Computed values

With RPBE//rev-vdW-DF2, we obtain for the elementary step CCHO* + O* → CCO* + OH* on Ru(101̄5) (remark: not checked against measurements) a reaction energy for separately adsorbed reactants and products of 0.34 eV. With r2SCAN+rVV10//rev-vdW-DF2, we obtain for SiH₂Cl₂* → SiH₂Cl* + Cl* on Mo(111) (remark: not checked against measurements) a reaction energy for separately adsorbed reactants and products of -2.46 eV.